Computed values

According to PBEsol ΔSCF on r2SCAN geometries, an Ir substitutional on Hf in monoclinic hafnium(IV) oxide (P21/c, #14) (charge -3, atom: Ir with 4 O at 2.01 to 2.08 Å and 1 Hf at 2.66 Å, part of the defect) (remark: such values missed their lab check, which had only other elements; the frozen core may make Ir's shifts too large) has a core-level Ir 4f binding-energy shift (relative to Ir on Hf's site at charge -1) of -2.31 eV.